Computed values

Q: What does r2SCAN+D3(BJ)-ATM+SOC give for a neutral Ta vacancy in TaSn2S4Se2 [P-3m1] (36-atom cell, from the pure elements) (remark: doubtful: it includes the strain energy of another functional's geometry)?
A: The defect formation energy is 3.54 eV.

Q: What does LDA give for an isolated sheet of rhombohedral ZnYPS [R-3m] (2 layers)?
A: The hole mass (harmonic mean over directions) is 0.203 m_e.

Q: What does r2SCAN give for the (100) surface of Sr2In2O5 [C2/m] (19.2 Å film)?
A: The ionization energy is 4.13 eV.

Q: What does PBEsol+DMFT give for monoclinic V2Se3 [P2_1/m]?
A: The largest lasting moment of a d shell in the paramagnet is 0.639 μB, the largest instantaneous moment of a d shell is 1.973 μB and the mass enhancement of the quasiparticles is 1.680.

Q: What does HSE06 give for neutral V_Te (site 2 of 2) in trigonal Zn3Cd3S4Te2 [P3m1] (36-atom cell)?
A: The mean outward shift of the defect site's first shell of neighbours is -0.400 Å and the largest shift of a host atom is 0.840 Å.

Q: What does PBEsol give for Ti5VC3N3 [Pm]?
A: The density of states within about 0.4 eV of the Fermi level is 0.375 states/eV per atom.

Task: estimate the r2SCAN+SOC result for orthorhombic Sn4AgIr3Ba2 [C222].
Answer: density of states within about 0.4 eV of the Fermi level 0.657 states/eV per atom

Q: What does HSE06 give for neutral S_i in tetragonal CuBaAsS4 [I-4] (28-atom cell, from the pure elements) (remark: doubtful: it includes the strain energy of another functional's geometry)?
A: The defect formation energy is -0.30 eV.

Task: estimate the r2SCAN+rVV10 result for neutral V_C in hexagonal Lu2Sr2CP2 [P-6m2] (under -0.75% of biaxial strain in the (0001) plane (on the ordered crystal's own axes), 28-atom cell).
Answer: density of states within about 0.4 eV of the Fermi level 0.328 states/eV per atom

Q: What does r2SCAN give for neutral V_Si in tetragonal Mo2CeCSi2 [P4/mmm] (24-atom cell)?
A: The mean outward shift of the defect site's first shell of neighbours is 0.040 Å and the largest shift of a host atom is 0.083 Å.

Task: estimate the r2SCAN+D3(BJ) result for the (100) surface of BaSrRhO3 [C2/m] (13.0 Å film).
Answer: surface energy 0.80 J/m2

Task: estimate the optB88-vdW result for Ta_Y in tetragonal YB2C2 [I4/mcm] (1 in 8) (remark: doubtful: it includes the strain energy of another functional's geometry).
Answer: substitution energy 3.93 eV